Computed values

When Mg-Hf co-doped wurtzite AlN with 12.5% Mg and 12.5% Hf on the cation sites (stress-free, one quasi-random Al36Mg6Hf6N48 cell, uniform polarization reversal through the layered hexagonal structure) is calculated with r²SCAN+rVV10 (remark: not checked against measurements), the ferroelectric switching barrier is 116.4 meV per formula unit, the total energy change on polarization reversal with the dopant configuration frozen is -6.6 meV per formula unit and the P_s = ΔP/2 along the c axis is 118.7 μC cm⁻². We ran HSE06 on r²SCAN+rVV10 geometries on wurtzite AlN with Mg on 8.33% of the cation sites and Si on 8.33% of the cation sites (stress-free, one quasi-random Al40Mg4Si4N48 cell, lowest unconstrained path found for polarization reversal in 48 formula units) (remark: not checked against measurements) and found that its ferroelectric switching barrier is 83.2 meV per formula unit. We ran HSE06 on r²SCAN+rVV10 geometries on Zn-Zr co-doped wurtzite GaN with 8.33% Zn and 8.33% Zr on the cation sites (stress-free, one quasi-random Ga40Zn4Zr4N48 cell, lowest unconstrained path found for polarization reversal in 48 formula units) (remark: not checked against measurements) and found that its ferroelectric switching barrier is 97.5 meV per formula unit. We ran GGA-PBEsol on Mg-doped polar orthorhombic ZrO₂ (Pca2₁) with Mg on 3.12% of cation sites and charge-compensating vacancies on 1.56% of O sites ((111) film at +3% biaxial strain, one quasi-random Zr31MgO63 cell, uniform polarization reversal with the polar and spacer layers swapping roles) (remark: not checked against measurements; the polar phase is strongly distorted) and found that its ferroelectric switching barrier is 18.4 meV per formula unit, its total energy change on polarization reversal with the dopant configuration frozen is 11.5 meV per formula unit and its P_s = ΔP/2 along the c axis is 36.6 μC cm⁻².